1. Ga₂S₂Te (#109): DFT (PBEsol) mean atomic volume 25.2 A^3/atom
2. ordered Hf₀.₅Zr₁.₅Ga (#42): DFT (r2SCAN) mean atomic volume 20.2 A^3/atom